{"formula": "gas-phase dissociation Sb(SMe)3 → Sb(SMe)2 + SMe", "xc": "r2SCAN-D4//ωB97X-D3(BJ)", "remark": "not checked against measurements", "D_0 [eV]": 2.34}
{"formula": "gas-phase dissociation SbMe2(NEt2) → SbMe(NEt2) + CH3", "xc": "ωB97M-V//ωB97X-D3(BJ)", "remark": "not checked against measurements", "D_0 [eV]": 2.44}
{"formula": "gas-phase loss of THF from TiCl4(thf)", "case": "thf: tetrahydrofuran", "xc": "ωB97M-V//ωB97X-D3(BJ)", "remark": "not checked against measurements", "D_0 [eV]": 0.61}
{"formula": "the gas-phase dissociation GeMe2(iPr) → GeMe(iPr) + CH3", "xc": "CCSD(T)//ωB97X-D3(BJ)", "remark": "not checked against measurements", "D_0 [eV]": 2.11}
{"formula": "gas-phase dissociation AlCl2(OtBu) → AlCl2 + OtBu", "xc": "CCSD(T)//ωB97X-D3(BJ)", "remark": "not checked against measurements", "D_0 [eV]": 5.06}
{"formula": "gas-phase dissociation LaH(iPr)2 → LaH(iPr) + iPr", "xc": "PBE0-D3(BJ)//ωB97X-D3(BJ)", "remark": "not checked against measurements", "D_0 [eV]": 2.41}
{"formula": "gas-phase dissociation NbCl5(SMe2) → NbCl4(SMe2) + Cl", "xc": "B2GP-PLYP-D3(BJ)//ωB97X-D3(BJ)", "remark": "not checked against measurements", "D_0 [eV]": 3.01}
{"formula": "gas-phase dissociation CrO2(OH)(OiPr) → CrO2(OH) + OiPr", "xc": "r2SCAN-D4//ωB97X-D3(BJ)", "remark": "not checked against measurements; the double hybrid and the other functionals disagree", "D_0 [eV]": 3.47}
{"formula": "gas-phase dissociation Y(OH)(OEt)2 → Y(OEt)2 + OH", "xc": "CCSD(T)//ωB97X-D3(BJ)", "remark": "not checked against measurements", "D_0 [eV]": 5.30}
{"formula": "gas-phase dissociation Fe(dmbd)(CO)3 → Fe(dmbd)(CO)2 + CO", "case": "dmbd: 2,3-dimethylbutadiene", "xc": "B2GP-PLYP-D3(BJ)//ωB97X-D3(BJ)", "remark": "not checked against measurements; the double hybrid and the other functionals disagree; a ground state's spin is unsure; spin-contaminated", "D_0 [eV]": 3.60}
{"formula": "gas-phase dissociation PGMEA → CH3CHOC(O)CH3 + CH2OMe", "case": "parent molecule: 1-methoxy-2-propyl acetate", "xc": "CCSD(T)//ωB97X-D3(BJ)", "remark": "not checked against measurements", "D_0 [eV]": 3.65}
{"formula": "removal of one iodine atom from an isolated NbI5 molecule to leave NbI4", "xc": "CCSD(T)//ωB97X-D3(BJ)", "remark": "not checked against measurements", "D_0 [eV]": 1.29}
{"formula": "the gas-phase dissociation ZrCl4(OH2) → ZrCl4 + H2O", "xc": "CCSD(T)//ωB97X-D3(BJ)", "remark": "not checked against measurements", "D_0 [eV]": 0.62}
{"formula": "the gas-phase dissociation CoCp(CO)(NMe3) → CoCp(CO) + NMe3", "xc": "PBE0-D3(BJ)//ωB97X-D3(BJ)", "remark": "not checked against measurements; the double hybrid and the other functionals disagree; a ground state's spin is unsure", "D_0 [eV]": 0.60}
{"formula": "gas-phase dissociation Se(NEt2)(OH) → Se(NEt2) + OH", "xc": "CCSD(T)//ωB97X-D3(BJ)", "remark": "not checked against measurements", "D_0 [eV]": 2.61}